Simulation summary

At the r²SCAN level, CaSi₂ (P6₃/mmc) shows a magnetic moment of 0.0 μB per atom.

According to r²SCAN, Li₃NiIr₅Zn (Cm) (remark: the magnetic order is undecided) has a magnetic moment of 0.0 μB per atom.

According to HSE, HoRh₃O₆ (C2/m) (remark: 4f levels left out) has a computed band gap of 3.3 eV.

At the HSE level, BaWNF5 (Cm) shows a magnetic moment of 0.0 μB per atom.

According to r²SCAN, NaFe(SeO₃)₂ (P-3m1) has a volume of 16 Å³ per atom.

At the r2SCAN, from the optical spectrum level, Nb₃VO₈ (P-4m2) (wavelength: 633, thickness: 10) shows a plasma energy of the free electrons of 1.98 eV.

According to HSE06, with r2SCAN's spin-orbit correction, CoAuO2 (R-3m) (wavelength: 530, thickness: 600, diameter: 10, bias: 0.5, gap: HSE06, bands: semilocal) has a computed band gap in the photodiode of 1.27 eV.

According to r²SCAN, the (105) surface of BaIr2As2 (I4/mmm) has a surface energy of 0.7 J/m².

At the r²SCAN level, NaTaO₂ (P2₁/m) shows a volume of 11 Å³ per atom.

At the HSE level, spinel ZnAl₂S₄ shows a computed band gap of 3.4 eV. As measured, it has a band gap of 3.42 eV (spinel).

At the r2SCAN+U level, Sr₃WO₆ (I4₁/a) shows a formation energy of -3.0 eV per atom.

According to HSE, cubic ZnIn₂S₄ has a magnetic moment of 0.0 μB per atom.